First-principles data

r2SCAN run on monoclinic SnY6As2S3 in C2/m finished: states at Fermi level with spin-orbit coupling = 0.31 per eV per atom
r2SCAN run on Sc3PtCu2In3 in P-62m finished: states at Fermi level with spin-orbit coupling = 0.51 per eV per atom